Simulation summary

With HISS, we obtain for aluminum on the titanium site (Al_Ti) in tetragonal SrTiO3 (net spin 1 μB at charge 0 and 0 μB at charge -1) (remark: one charge is never the lowest (negative U); depends on the cell's size; may include a distortion of the host itself; such values missed their lab check) a vertical emission energy for radiative capture of an electron by the defect in charge state 0 of 1.90 eV and an E_opt (vertical), hole photoionization to the valence band from charge 0 of 2.16 eV. With DD-r²SCAN, we obtain for silver on the aluminum site (Ag_Al) in α-Al2O3 (net spin 0 μB at charge +2 and 1 μB at charge +1) (remark: a lower electronic state was found; such values missed their lab check) a vertical emission energy for radiative capture of an electron by the defect in charge state +2 of 7.46 eV, a vertical optical transition energy for electron ionization at q = +1 of 9.76 eV, an Eem for hole capture at q = +1 (vertical, if radiative) of 0.39 eV and an E_opt (vertical), hole photoionization to the valence band from charge +2 of 2.69 eV. With HISS, we obtain for Ga on Zn's site next to a vacancy of In in InGaZnO4 (P2/m) (with its cations ordered, on the In site with 6 O neighbours at a mean 2.19 Å, net spin 2 μB at charge 0 and 1 μB at charge -1) (remark: one charge is never the lowest (negative U); the same atoms are lower as another defect; such values missed their lab check) a vertical emission energy for radiative capture of an electron by the defect in charge state 0 of 1.14 eV and an E_opt (vertical), hole photoionization to the valence band from charge 0 of 2.90 eV. With DD-r²SCAN, we obtain for a vacancy–carbon defect pair (V_O–C_O) in alpha-quartz SiO2 (net spin 2 μB at charge 0 and 1 μB at charge -1) (remark: the spin is unsure; such values missed their lab check) a vertical emission energy for radiative capture of an electron by the defect in charge state 0 of 3.06 eV, a vertical optical transition energy for electron ionization at q = -1 of 5.54 eV, an Eem for hole capture at q = -1 (vertical, if radiative) of 5.04 eV and an E_opt (vertical), hole photoionization to the valence band from charge 0 of 7.52 eV. With r2SCAN, we obtain for Si on N's site next to interstitial H in β-Si3N4 (P63/m) (on the N site with 3 Si neighbours at a mean 1.74 Å, net spin 1 μB at charge +1 and 0 μB at charge 0) (remark: one charge is never the lowest (negative U); such energies were too low in their lab check) a vertical emission energy for radiative capture of an electron by the defect in charge state +1 of 2.81 eV and an E_opt (vertical), hole photoionization to the valence band from charge +1 of 2.18 eV. Calculations on palladium on the zirconium site (Pd_Zr) in monoclinic ZrO2 (No. 14) (net spin 1 μB at charge -1 and 0 μB at charge -2, in a metastable form at charge -1) with HISS (remark: the host also self-traps holes; such values missed their lab check) yield an Eem for hole capture at q = -2 (vertical, if radiative) of 1.32 eV and an E_opt (vertical), hole photoionization to the valence band from charge -1 of 3.83 eV. Calculations on ruthenium on the titanium site (Ru_Ti) in rutile (TiO2) (net spin 2 μB at charge 0 and 1 μB at charge -1) with r2SCAN (remark: depends on the cell's size; such energies were too low in their lab check) yield a vertical emission energy for radiative capture of an electron by the defect in charge state 0 of 0.11 eV and a vertical optical transition energy for electron ionization at q = -1 of 1.24 eV. Calculations on a vacancy–gallium defect pair (V_O–Ga_Hf) in ordered Hf0.5Zr0.5O2 (No. 7) (on the O site with 2 Hf + 1 Zr neighbours at a mean 2.11 Å, net spin 0 μB at charge +1 and 1 μB at charge 0, in a metastable form at charge +1) with HSE06 (remark: one charge is never the lowest (negative U); the host also self-traps holes; such energies were too low in their lab check) yield an Eem for hole capture at q = 0 (vertical, if radiative) of 2.65 eV and an E_opt (vertical), hole photoionization to the valence band from charge +1 of 5.27 eV. Calculations on a fluorine–carbon defect pair (F_C–C_Si) in 4H-SiC (No. 186) (on the hexagonal site of Si and the quasi-cubic site of C, net spin 0 μB at charge +1 and 1 μB at charge 0) with DD-r²SCAN (remark: may be a broken-symmetry spin state; such values missed their lab check) yield a vertical emission energy for radiative capture of an electron by the defect in charge state +1 of 0.57 eV, a vertical optical transition energy for electron ionization at q = 0 of 2.13 eV, an Eem for hole capture at q = 0 (vertical, if radiative) of 1.37 eV and an E_opt (vertical), hole photoionization to the valence band from charge +1 of 2.94 eV. With HISS, we obtain for a zinc–aluminum defect pair (Zn_Ga–Al_Ga) in wurtzite GaN (net spin 1 μB at charge 0 and 0 μB at charge -1) (remark: such values missed their lab check) a vertical emission energy for radiative capture of an electron by the defect in charge state 0 of 2.41 eV and an E_opt (vertical), hole photoionization to the valence band from charge 0 of 1.65 eV. Calculations on an oxygen–vacancy defect pair (O_i–V_Ge) in zinc blende Si0.5Ge0.5 (an ordered alloy, net spin 0 μB at charge 0 and 1 μB at charge -1, in a metastable form at charge -1) with DD-r²SCAN (remark: such values missed their lab check) yield a vertical emission energy for radiative capture of an electron by the defect in charge state 0 of 0.38 eV, a vertical optical transition energy for electron ionization at q = -1 of 0.65 eV, an Eem for hole capture at q = -1 (vertical, if radiative) of 0.45 eV and an E_opt (vertical), hole photoionization to the valence band from charge 0 of 0.72 eV. With HISS, we obtain for a titanium–magnesium defect pair (Ti_Hf–Mg_Hf) in m-HfO2 (net spin 0 μB at charge 0 and 1 μB at charge -1, in a metastable form at charge 0) (remark: may be a broken-symmetry spin state; one charge is never the lowest (negative U); such values missed their lab check) a vertical emission energy for radiative capture of an electron by the defect in charge state 0 of 4.03 eV. With DD-r²SCAN, we obtain for carbon on the oxygen site (C_O) in periclase (MgO) (net spin 1 μB at charge +5 and 0 μB at charge +4) (remark: it has rearranged away from the named sites; one charge is never the lowest (negative U); an unsure charge correction; such values missed their lab check) a vertical emission energy for radiative capture of an electron by the defect in charge state +5 of 5.60 eV and an E_opt (vertical), hole photoionization to the valence band from charge +5 of 3.02 eV. With HISS, we obtain for Se on O's site in beta-Ga2O3 (C2/m) (on the O site with 4 Ga neighbours at a mean 2.01 Å, net spin 0 μB at charge +4 and 1 μB at charge +3, in a metastable form at charge +3) (remark: it has rearranged away from the named sites; one charge is never the lowest (negative U); an unsure charge correction; the host also self-traps holes; such values missed their lab check) an Eem for hole capture at q = +3 (vertical, if radiative) of 0.70 eV. With HSE06, we obtain for vanadium on the boron site in BN (No. 216) (net spin 1 μB at charge +1 and 2 μB at charge 0) (remark: such energies were too low in their lab check) a vertical emission energy for radiative capture of an electron by the defect in charge state +1 of 3.34 eV, a vertical optical transition energy for electron ionization at q = 0 of 4.39 eV, an Eem for hole capture at q = 0 (vertical, if radiative) of 1.40 eV and an E_opt (vertical), hole photoionization to the valence band from charge +1 of 2.45 eV. Calculations on zinc on the hafnium site (Zn_Hf) in HfSiO4 (No. 141) (net spin 1 μB at charge +1 and 0 μB at charge 0) with r2SCAN (remark: the same atoms are lower as another defect; the spin is unsure; one charge would lose its carrier to a band; such energies were too low in their lab check) yield a vertical emission energy for radiative capture of an electron by the defect in charge state +1 of 5.72 eV and an E_opt (vertical), hole photoionization to the valence band from charge +1 of 0.27 eV. With DD-r²SCAN, we obtain for Co on Sn's site in rutile SnO2 (P42/mnm) (net spin 1 μB at charge 0 and 2 μB at charge -1, in a metastable form at charge -1) (remark: a lower electronic state was found; such values missed their lab check) a vertical emission energy for radiative capture of an electron by the defect in charge state 0 of 1.20 eV, a vertical optical transition energy for electron ionization at q = -1 of 3.04 eV, an Eem for hole capture at q = -1 (vertical, if radiative) of 0.95 eV and an E_opt (vertical), hole photoionization to the valence band from charge 0 of 2.78 eV. With HISS, we obtain for vanadium on the germanium site in argutite (GeO2) (net spin 0 μB at charge +1 and 1 μB at charge 0) (remark: such values missed their lab check) a vertical emission energy for radiative capture of an electron by the defect in charge state +1 of 2.89 eV and an E_opt (vertical), hole photoionization to the valence band from charge +1 of 2.15 eV. With DD-r²SCAN, we obtain for aluminum on the yttrium site (Al_Y) in cubic Y2O3 (on the Y site with 6 O neighbours at a mean 2.28 Å, net spin 1 μB at charge +1 and 0 μB at charge 0) (remark: such values missed their lab check) a vertical emission energy for radiative capture of an electron by the defect in charge state +1 of 3.81 eV and a vertical optical transition energy for electron ionization at q = 0 of 6.45 eV. With HSE06, we obtain for lithium at a substitutional site (Li_C) in C (No. 227) (net spin 3 μB at charge 0 and 2 μB at charge -1) (remark: the spin is unsure; such energies were too low in their lab check) a vertical emission energy for radiative capture of an electron by the defect in charge state 0 of 2.75 eV, a vertical optical transition energy for electron ionization at q = -1 of 3.12 eV, an Eem for hole capture at q = -1 (vertical, if radiative) of 2.18 eV and an E_opt (vertical), hole photoionization to the valence band from charge 0 of 2.54 eV. Calculations on the molybdenum interstitial (Mo_i) in zinc blende GaAs (net spin 2 μB at charge +2 and 1 μB at charge +1) with r2SCAN (remark: such energies were too low in their lab check) yield a vertical emission energy for radiative capture of an electron by the defect in charge state +2 of 0.62 eV, a vertical optical transition energy for electron ionization at q = +1 of 0.91 eV and an E_opt (vertical), hole photoionization to the valence band from charge +2 of 0.34 eV. Calculations on gold on the zinc site (Au_Zn) in zinc blende ZnS (net spin 1 μB at charge 0 and 0 μB at charge -1) with DD-r²SCAN (remark: such values missed their lab check) yield a vertical emission energy for radiative capture of an electron by the defect in charge state 0 of 2.37 eV, a vertical optical transition energy for electron ionization at q = -1 of 3.00 eV, an Eem for hole capture at q = -1 (vertical, if radiative) of 0.93 eV and an E_opt (vertical), hole photoionization to the valence band from charge 0 of 1.57 eV. Calculations on titanium on the silicon site (Ti_Si) in sinoite (Si2N2O) (net spin 0 μB at charge 0 and 1 μB at charge -1) with DD-r²SCAN (remark: such values missed their lab check) yield a vertical emission energy for radiative capture of an electron by the defect in charge state 0 of 2.06 eV, a vertical optical transition energy for electron ionization at q = -1 of 4.15 eV, an Eem for hole capture at q = -1 (vertical, if radiative) of 3.90 eV and an E_opt (vertical), hole photoionization to the valence band from charge 0 of 5.98 eV. With HISS, we obtain for iridium on the aluminum site (Ir_Al) in wurtzite AlN (net spin 1 μB at charge +1 and 2 μB at charge 0) (remark: such values missed their lab check) a vertical emission energy for radiative capture of an electron by the defect in charge state +1 of 3.19 eV, a vertical optical transition energy for electron ionization at q = 0 of 4.76 eV, an Eem for hole capture at q = 0 (vertical, if radiative) of 1.85 eV and an E_opt (vertical), hole photoionization to the valence band from charge +1 of 3.43 eV.